{"compound": "Rb3TaTe4", "space_group": "I-43m", "system": "+2.4% biaxial strain in the (001) plane", "method": "r2SCAN", "me* [m0]": 0.85}
{"compound": "Ge6SSeTe4", "space_group": "P-3m1", "method": "vdW-DF2", "remark": "doubtful", "me* [m0]": 0.14}